When Ca4Te3Se [P-4m2] is calculated with r²SCAN+rVV10, the mean atomic volume is 36.3 Å³/atom. When PdSO4 [C2/c] is calculated with DFT-r2SCAN, the mean atomic volume is 14.2 Å³/atom. We ran DFT-r2SCAN on MgCr2Se4 [Fd-3m] and found that its mean atomic volume is 21.9 Å³/atom. When ScHf2Sb [I-4] is calculated with DFT-r2SCAN, the mean atomic volume is 22.7 Å³/atom. When Sm2Bi2Ti3O12 [I4/mmm] is calculated with DFT-r2SCAN, the mean atomic volume is 12.4 Å³/atom. We ran DFT-PBEsol on Sc3Au4Ga7 [C2/m] and found that its mean atomic volume is 17.5 Å³/atom. When Cu2ZnSnTe3Se [Cm] is calculated with r²SCAN+rVV10, the mean atomic volume is 26.8 Å³/atom. When Cd3V2O8 [Cmce] is calculated with DFT-HSE06, the mean atomic volume is 13.4 Å³/atom.